## tetragonal Ca5Sn2Sb (I4/mcm)
GGA-PBEsol results
D(E) averaged from about 0.4 eV below to about 0.4 eV above EF: 0.343 states/eV per atom

## cubic BaNbO3, Y(Ba), 1 out of 8
SevenNet-0 (machine-learned potential) results
substitution energy: 1.13 eV

## V2RhPd2 (I4/mmm), (110) surface, 7.6 Å film
HSE results
remark: doubtful: it includes the strain energy of another functional's geometry
γ_surf: 2.20 J/m^2

## rhombohedral In2S2Se (R-3m)
rMGGAC results
remark: doubtful: the run may have ended in a false, metastable or unconverged electronic or spin state
hole effective mass (harmonic mean over directions): 0.887 mₑ

## InSnTe, Sb(Sn) in a sheet, 1 out of 8
r²SCAN results
a-axis length: 4.489 Å
vertical height h between the lowest and highest atoms: 9.303 Å
avg. dopant–NN distance (4 neighbors): 2.860 Å
change in the in-plane area per atom: 0.605 %

## orthorhombic Zr2Ti3N5(010) surface (Immm), t_film = 8.8 Å
GGA-PBEsol results
vacuum work function: 2.58 eV

## A15 V3Pd (Pm-3n), Ag substituting for V, 1 in 24
HSE results
substitution energy: 1.14 eV

## Ag2CuPS4 (I-4)
GGA-PBEsol results
remark: without LO-TO splitting
highest phonon wavenumber at q = 0 (without LO–TO splitting): 467 1/cm

## monoclinic Pb5HgTe6 (C2/m), V(Te)⁰ (site 1 of 2), 36-atom simulation cell, with respect to the elemental phases
mBEEF results
remark: doubtful: it includes the strain energy of another functional's geometry
defect formation energy: 0.40 eV

## tetragonal BaNiPdP4 (I-4m2)
HISS+SOC results
atomic volume: 18.4 Å^3/atom

## CrPdP (P-62m)
r²SCAN results
magnetic moment: 1.06 Bohr magnetons per atom

## tetragonal NbMoNi14 (P4/mmm), Co(Ni) (site 2 of 5), 1 out of 28
GGA-PBEsol results
a-axis length: 5.019 Å
cell length c: 7.001 Å
avg. dopant–NN distance (12 neighbors): 2.468 Å
per-atom volume change ΔV/V0: 0.073 %

## Ti3Co5B2 (P4/mbm), neutral Ti vacancy (8-fold site), 40-atom cell
r2SCAN+rVV10 results
D(E) averaged from about 0.4 eV below to about 0.4 eV above EF: 0.510 states/eV per atom

## PtPdIn (C2/m), neutral Pt-on-Pd antisite, 36-atom cell, from the pure elements
GGA-PBEsol results
defect formation energy: 0.21 eV

## ScPdP (Pnma), neutral Pd-on-Sc antisite, 24-atom cell, from the pure elements
r²SCAN results
defect formation energy: 3.42 eV

## orthorhombic CdZn3S4(100) surface (Pmn2_1), t_film = 9.6 Å
GGA-PBEsol results
γ_surf: 0.45 J/m^2

## orthorhombic silver thioarsenate (Ag3AsS4) (Pmn2_1)
HSE results
remark: doubtful
calculated largest spacing between adjacent energy levels near the Fermi level: 1.564 eV

## Ba2YZrO6 (C2/m), neutral Zr-on-Ba antisite, 30-atom cell, from the pure elements
MACE-MPA-0 (machine-learned potential) results
defect formation energy: -4.90 eV

## tetragonal La4PdNi (P4/mcc), La(i)⁰, 24-atom simulation cell, with respect to the elemental phases
HSE results
remark: doubtful: it includes the strain energy of another functional's geometry
defect formation energy: 1.93 eV

## Nb6Zn7 (R-3m)
r²SCAN results
a-axis length: 5.049 Å
cell length c: 27.28 Å

## orthorhombic Nb12Pd3In (Pmmm)
HSE results
D(E) averaged from about 0.4 eV below to about 0.4 eV above EF: 0.841 states/eV per atom

## rhombohedral BaIrRhCu (R3m)
r²SCAN results
remark: without LO-TO splitting
highest phonon wavenumber at q = 0 (without LO–TO splitting): 221 1/cm

## InGa6P3Sb4 (Cm), neutral In interstitial, 42-atom cell
r²SCAN results
remark: doubtful: a label or description may not fit the structure that was computed
maximum host-atom displacement Δr_max: 2.692 Å

## tetragonal BaSr2Ca3 (P4/mmm), Y(Sr), 1 out of 8
rev-vdW-DF2 results
remark: doubtful: it includes the strain energy of another functional's geometry
substitution energy: 0.45 eV

## monoclinic W5S7Se3 (Cm), 2D sheet, 2 ML
r2SCAN+D3(BJ)-ATM+SOC results
remark: doubtful
conduction band minimum below the vacuum level: 3.78 eV

## hexagonal Rh2Zn4GeSi(11-20) surface (P-6m2), t_film = 10.2 Å
optB88-vdW results
remark: doubtful: the cells may differ in a second way, such as a distortion that only some of them made, so their differences needn't come from the stated change
D(E) averaged from about 0.2 eV below to about 0.2 eV above EF: 0.347 states/eV per atom

## orthorhombic VCrGe2O8 (Imm2)
TM results
D(E) averaged from about 0.4 eV below to about 0.4 eV above EF: 0.243 states/eV per atom
DOS spin polarization near EF: 99.87 %
maximum spin magnetic moment on a single atom: 2.342 Bohr magnetons

## Pt2Se3Te (P3m1), neutral Pt-on-Te antisite (site 2 of 2), 36-atom cell
r2SCAN+D3(BJ) results
remark: doubtful: the average over energy may be far from the value at the Fermi level itself, and can even change the other way
D(E) averaged from about 0.4 eV below to about 0.4 eV above EF: 0.241 states/eV per atom

## tetragonal Cs2CuAuI6 (I4/mmm), Cs(i)⁰, 30-atom host supercell
r²SCAN results
maximum host-atom displacement Δr_max: 1.687 Å

## monoclinic FeAsTe(100) surface (P2_1/c), t_film = 11.2 Å
GGA-PBEsol results
γ_surf: 1.00 J/m^2

## orthorhombic barium titanium oxide (BaTiO3) (C222_1), Ca(Ba) (site 1 of 2), 1 out of 6
optB88-vdW results
calculated largest spacing between adjacent energy levels near the Fermi level: 2.262 eV
calculated gap between the highest occupied and lowest unoccupied levels: 2.262 eV
observed: undoped BaTiO3 (perovskite, P4mm): band gap = 3.3 eV (approximate)

## monoclinic LaRuSi2(010) surface (P2_1/m), t_film = 10.2 Å
GGA-PBEsol results
D(E) averaged from about 0.2 eV below to about 0.2 eV above EF: 0.528 states/eV per atom